DFT results

- ScVF6 (space group Fm-3m), neutral V-on-Sc antisite, 32-atom cell: TM spin polarisation near the Fermi level 100 %, net spin moment of the cell 10 μB, largest spin moment on one atom 2.029 μB
- TaNb5Co7 (space group R3m, #160), Sn_{Nb} (site 5 of 5), doped with 20% tin: r2SCAN+rVV10 spin polarisation near the Fermi level -23.53 %, largest spin moment on one atom 1.820 μB
- Pd2NiZn (space group P4/mmm, #123), Cd_{Zn}, 1/8 substitution: DFT-r2SCAN spin polarisation near the Fermi level -63.82 %, net spin moment of the cell 6.755 μB, largest spin moment on one atom 0.812 μB
- Pt3AgCu8, (001) slab, ≈13-Å-thick layer, film plane {111} in the underlying cubic frame, outermost Cu exchanged for Co: DFT-PBEsol (remark: doubtful) spin polarisation near the Fermi level -53.49 %
- ScCrO4 (space group I4_1/amd, #141), Mn_{Cr}, 1/6 substitution: DFT-r2SCAN (remark: doubtful) spin polarisation near the Fermi level 99.45 %, net spin moment of the cell 7 μB
- BaLaFeNbO6 (space group I-4, #82), S_{O} (6-fold site), 1/24 substitution: DFT-r2SCAN spin polarisation near the Fermi level -99.51 %, net spin moment of the cell 16 μB
- Co2CuAl3(101) surface (space group P4/mmm, #123), 5.4 Å thick layer: HSE12s spin polarisation near the Fermi level 18.79 %, largest spin moment on one atom 1.893 μB
- Hf2TaS4Te2 (space group P3m1, #156), vanadium dopant on a tantalum site, 1/4 substitution: rVV10 spin polarisation near the Fermi level 8.81 %
- CuPtF6 (space group P-31c, #163), V_{Cu}⁰, 48 atoms per supercell: DFT-r2SCAN spin polarisation near the Fermi level -60.17 %, net spin moment of the cell 7 μB, largest spin moment on one atom 0.941 μB
- PtCu3 (space group Pm-3m), Cr substituting for Pt, 1 in 8: DFT-PBEsol spin polarisation near the Fermi level 8.60 %, net spin moment of the cell 4.383 μB, largest spin moment on one atom 3.291 μB
- YFe2Ga2C (space group P4/mmm), neutral C vacancy, 24-atom cell: DFT-r2SCAN spin polarisation near the Fermi level 1.58 %, largest spin moment on one atom 2.443 μB
- Sb2CrS6 (space group P-1), P substituting for S (next to 1 Cr and 2 Sb), 1 in 24: rVV10 (remark: doubtful: the average over energy may be far from the value at the Fermi level itself, and can even change the other way) spin polarisation near the Fermi level -5.12 %
- Ti2MnIr2CoAl2 (space group P-4m2): DFT-r2SCAN (remark: doubtful: the run may have ended in a false, metastable or unconverged electronic or spin state) spin polarisation near the Fermi level -11.19 %
- V6Ni7 (space group R-3m, #166), Vac_{Ni}⁰ (6-fold site), 52 atoms per supercell: DFT-r2SCAN (remark: doubtful: the cells may be in different spin or electronic states, so their differences needn't come from the stated change) spin polarisation near the Fermi level 11.24 %, net spin moment of the cell 16.35 μB
- Mg2VO4 (space group Fd-3m), Mn substituting for Mg, 1 in 8: DFT-r2SCAN spin polarisation near the Fermi level 99.97 %, net spin moment of the cell 9 μB, largest spin moment on one atom 4.049 μB
- MnCu2Zn6(010) surface (space group C2/m, #12), 3.8 Å thick layer: vdW-DF-cx (remark: not the ground state; doubtful) spin polarisation near the Fermi level -25.02 %
- VNbO4 (space group I-4m2, #119), S_{O} (next to 1 Nb and 2 V), 1/20 substitution: DFT-r2SCAN spin polarisation near the Fermi level 86.81 %, net spin moment of the cell 9.783 μB, largest spin moment on one atom 1.577 μB
- Sr2MnFeO6 (space group P4/mmm, #123), V_{Mn}⁰, 40 atoms per supercell: DFT-r2SCAN (remark: doubtful) spin polarisation near the Fermi level 37.08 %
- Fe5Co3(100) surface (space group I4/mmm, #139), 9.9 Å thick layer: DFT-PBEsol (remark: doubtful) spin polarisation near the Fermi level -47.78 %
- Fe2NiAs(100) surface (space group I4/mmm, #139), 7.0 Å thick layer: DFT-r2SCAN (remark: doubtful) spin polarisation near the Fermi level -19.02 %
- UIrGa5 (space group P4/mmm, #123), V_{Ir}⁰, 28 atoms per supercell: TM spin polarisation near the Fermi level 22.13 %, largest spin moment on one atom 1.794 μB
- MoVSe3Te (space group P3m1, #156), Fe_{V}, 1/4 substitution: r2SCAN+rVV10 (remark: doubtful: the run may have ended in a false, metastable or unconverged electronic or spin state) spin polarisation near the Fermi level -0.33 %, net spin moment of the cell 2.947 μB, largest spin moment on one atom 1.548 μB
- CoPtNi2 (space group I-4m2): DFT-r2SCAN spin polarisation near the Fermi level -71.31 %, largest spin moment on one atom 2.057 μB
- Ir6CoGa5(001) surface (space group Immm, #71), 6.4 Å thick layer: DFT-r2SCAN spin polarisation near the Fermi level -4.92 %